* Ir(cod)Cp adsorbed on Ir(211) precovered with 7.7 O per nm², 1.82 nm² cell, cod: 1,5-cyclooctadiene: rev-vdW-DF2 (remark: this method missed its lab check on clean surfaces) formation energy (against Ir(cod)Cp(g)) -1.97 eV